As₄CoMn₃ [P2/m, #10] was studied in r2SCAN, where its mean Bader atomic volume of manganese equals 11.4 Å^3, its mean Bader atomic volume of cobalt equals 11.6 Å^3 and its mean Bader atomic volume of arsenic equals 21.6 Å^3. Cs3Rb2NaBr6 [C2/m] was studied in r2SCAN+rVV10, where its mean Bader atomic volume of cesium equals 40.3 Å^3, its mean Bader atomic volume of rubidium equals 29.3 Å^3, its mean Bader atomic volume of sodium equals 11.0 Å^3 and its mean Bader atomic volume of bromine equals 47.9 Å^3. FeSn₃Y [Amm2, #38] was studied in r2SCAN, where its mean Bader atomic volume of yttrium equals 17.1 Å^3, its mean Bader atomic volume of iron equals 16.0 Å^3 and its mean Bader atomic volume of tin equals 29.1 Å^3. Within r2SCAN+rVV10, RbAgHCl3 [C2/m] is found to have a mean Bader atomic volume of rubidium of 28.1 Å^3, a mean Bader atomic volume of silver of 25.0 Å^3, a mean Bader atomic volume of hydrogen of 3.4 Å^3 and a mean Bader atomic volume of chlorine of 32.0 Å^3. Within r2SCAN, GaO₄Ta [C2/m, #12] is found to have a mean Bader atomic volume of gallium of 7.2 Å^3, a mean Bader atomic volume of tantalum of 9.6 Å^3 and a mean Bader atomic volume of oxygen of 14.2 Å^3. Within r2SCAN, BeHfSi [P6₃/mmc, #194] is found to have a mean Bader atomic volume of hafnium of 13.9 Å^3, a mean Bader atomic volume of beryllium of 3.4 Å^3 and a mean Bader atomic volume of silicon of 24.7 Å^3. Within r2SCAN, Al₆CuGaLa₂ [P4mm, #99] is found to have a mean Bader atomic volume of lanthanum of 23.1 Å^3, a mean Bader atomic volume of copper of 24.9 Å^3, a mean Bader atomic volume of gallium of 28.4 Å^3 and a mean Bader atomic volume of aluminum of 16.9 Å^3. Cl₁₁Nb₃RbV [Pnma, #62] was studied in r2SCAN+U, where its mean Bader atomic volume of rubidium equals 29.6 Å^3, its mean Bader atomic volume of niobium equals 13.3 Å^3, its mean Bader atomic volume of vanadium equals 11.2 Å^3 and its mean Bader atomic volume of chlorine equals 27.8 Å^3. Within r2SCAN+rVV10, LaRhSb [P6₃/mmc, #194] is found to have a mean Bader atomic volume of lanthanum of 22.3 Å^3, a mean Bader atomic volume of rhodium of 24.3 Å^3 and a mean Bader atomic volume of antimony of 27.8 Å^3. Within r2SCAN, CoFeGeZn [I4̄m2, #119] is found to have a mean Bader atomic volume of iron of 11.2 Å^3, a mean Bader atomic volume of cobalt of 11.8 Å^3, a mean Bader atomic volume of zinc of 10.9 Å^3 and a mean Bader atomic volume of germanium of 14.2 Å^3. Sr2Ag3Sn5 [Ibam] was studied in r2SCAN, where its mean Bader atomic volume of strontium equals 21.3 Å^3, its mean Bader atomic volume of silver equals 24.9 Å^3 and its mean Bader atomic volume of tin equals 29.6 Å^3. Within r2SCAN, AsLaNNi₂ [Cmcm, #63] is found to have a mean Bader atomic volume of lanthanum of 18.5 Å^3, a mean Bader atomic volume of nickel of 12.0 Å^3, a mean Bader atomic volume of arsenic of 18.1 Å^3 and a mean Bader atomic volume of nitrogen of 12.2 Å^3. AgCl₆MoRb [P312, #149] was studied in r2SCAN+U+rVV10, where its mean Bader atomic volume of rubidium equals 28.4 Å^3, its mean Bader atomic volume of silver equals 19.4 Å^3, its mean Bader atomic volume of molybdenum equals 12.5 Å^3 and its mean Bader atomic volume of chlorine equals 31.8 Å^3. Within r2SCAN, Ga₂LaMgZn [I4̄m2, #119] is found to have a mean Bader atomic volume of lanthanum of 24.1 Å^3, a mean Bader atomic volume of magnesium of 6.8 Å^3, a mean Bader atomic volume of zinc of 20.8 Å^3 and a mean Bader atomic volume of gallium of 26.7 Å^3. Pd₅Sn₂ [Ibam, #72] was studied in r2SCAN, where its mean Bader atomic volume of palladium equals 17.0 Å^3 and its mean Bader atomic volume of tin equals 16.2 Å^3. Within r2SCAN, Cr₃GaRh₄ [I4/mmm, #139] is found to have a mean Bader atomic volume of chromium of 10.2 Å^3, a mean Bader atomic volume of rhodium of 16.7 Å^3 and a mean Bader atomic volume of gallium of 11.6 Å^3. SrMn3(PO4)3 [Imma] was studied in r2SCAN+U, where its mean Bader atomic volume of strontium equals 18.1 Å^3, its mean Bader atomic volume of manganese equals 9.4 Å^3, its mean Bader atomic volume of phosphorus equals 2.8 Å^3 and its mean Bader atomic volume of oxygen equals 15.0 Å^3. Within r2SCAN, CuAuZn5 [Imma] is found to have a mean Bader atomic volume of copper of 13.2 Å^3, a mean Bader atomic volume of gold of 22.4 Å^3 and a mean Bader atomic volume of zinc of 13.7 Å^3. Tl4Y3BiSe8 [R-3m] was studied in r2SCAN+rVV10, where its mean Bader atomic volume of thallium equals 30.5 Å^3, its mean Bader atomic volume of yttrium equals 15.4 Å^3, its mean Bader atomic volume of bismuth equals 23.3 Å^3 and its mean Bader atomic volume of selenium equals 33.7 Å^3. Within r2SCAN, B₆MoTa₂ [P6/mmm, #191] is found to have a mean Bader atomic volume of tantalum of 11.3 Å^3, a mean Bader atomic volume of molybdenum of 12.0 Å^3 and a mean Bader atomic volume of boron of 7.8 Å^3. B₄IrW [P6̄m2, #187] was studied in r2SCAN, where its mean Bader atomic volume of tungsten equals 12.6 Å^3, its mean Bader atomic volume of iridium equals 14.9 Å^3 and its mean Bader atomic volume of boron equals 7.2 Å^3. Within r2SCAN, Cr₉W₄ [R3̄m, #166] is found to have a mean Bader atomic volume of tungsten of 17.0 Å^3 and a mean Bader atomic volume of chromium of 11.2 Å^3. Within r2SCAN+rVV10, Ag₂Br₂SeZn [Cmc2₁, #36] is found to have a mean Bader atomic volume of silver of 23.4 Å^3, a mean Bader atomic volume of zinc of 14.2 Å^3, a mean Bader atomic volume of selenium of 31.4 Å^3 and a mean Bader atomic volume of bromine of 33.2 Å^3. Within r2SCAN+rVV10, Br₇Cs₃Th [Cm, #8] is found to have a mean Bader atomic volume of cesium of 39.4 Å^3, a mean Bader atomic volume of thorium of 21.1 Å^3 and a mean Bader atomic volume of bromine of 41.7 Å^3.